crystal	space group	case	theory	remark	isotropic ²⁹Si hyperfine parameter A_iso [MHz]	anisotropic part b of the silicon-29 hyperfine interaction (where A∥ = a + 2b) [MHz]
silicon-I	-	point defect Zrᵢ, charge +1, spin 3/2, about Td symmetry, nucleus: Si with 4 Si at 2.34 to 2.47 Å and 1 Zr at 2.81 Å, 2.81 Å from the atom with the most spin, mean of 6 alike	HSE06	the isotropic part lacks core polarization	-0.35	-4.17
beta-Si3N4	P63/m	Pt on Si's site, charge -1, spin 1/2, about C1 symmetry, nucleus: Si with 4 N at 1.65 to 1.75 Å, 3.09 Å from the atom with the most spin	r2SCAN on HSE06 geometries	the isotropic part lacks core polarization	-5.97	-0.72
4H-silicon carbide	-	point defect V_Si, 4H polytype, charge -2, spin 1, on the quasi-cubic site of Si, about Cs symmetry, nucleus: Si with 4 C at 1.82 to 1.90 Å, 4.89 Å from the atom with the most spin, mean of 2 alike	DD-PBE0 on HSE06 geometries	not fully relaxed; the isotropic part lacks core polarization	10.1	-0.29
α-quartz silicon dioxide	-	P_Si-N_O complex, charge -1, spin 1/2, about C1 symmetry, nucleus: Si with 4 O at 1.60 to 1.62 Å, 2.99 Å from the atom with the most spin	DD-PBE0 on HSE06 geometries	this charge is never the stable one; the isotropic part lacks core polarization	11.1	0.47